DFT results

| formula | symmetry | functional | calculated density [g/cm^3] | ΔE vs. competing phases [meV per atom] | crystal binding energy relative to isolated atoms [eV per atom] |
|---|---|---|---|---|---|
| TlSbO3 | R-3 | DFT-r2SCAN | 6.79 | -101 | 4.03 |